First-principles data

TiMoRe2 in Fm-3m, (110) surface, 4.4 Å film | PBE | workfunction: 4.50 eV